Simulation summary

[r2SCAN molecular dynamics] clean GaAs(110) surface, recoil ejection of As from the surface, kick 25° from the outward normal at a random open azimuth to the As atom, which has 3 As-Ga bonds to the surface and is outermost, 1.35 nm² cell at 0 K, one trajectory after a recoil of 9.215 eV: greatest force pulling the As back = 3.18 eV/Å, rise of the As at the greatest force = 1.42 Å, angle of its flight from the normal (as the As comes clear) = 57 degrees, kinetic energy of its lateral motion (as the As comes clear) = 1.40 eV, kinetic energy of the slab (as the As comes clear) = 0.76 eV, largest displacement in the slab (as the As comes clear) = 1.76 Å